- stannite-type Cu₂CdSiTe₄: the RPA on the bulk modulus (on r2SCAN's orbitals) bulk modulus in the random-phase approximation 57 GPa
- orthorhombic CaZn₂ in #74: the RPA on the bulk modulus (on r2SCAN's orbitals) bulk modulus in the random-phase approximation 47 GPa
- CsCl-type CsBr in #221: the RPA on the bulk modulus (on r2SCAN's orbitals) bulk modulus in the random-phase approximation 17 GPa; vs experimental value: bulk modulus = 15.92 GPa